CaIrSn2 in Cmcm (element: Sn) was studied in r2SCAN meta-GGA, where its span of ¹¹⁹Sn chemical isomer shifts among the tin sites equals 0.00 mm/s and its ¹¹⁹Sn QS equals 1.18 mm/s.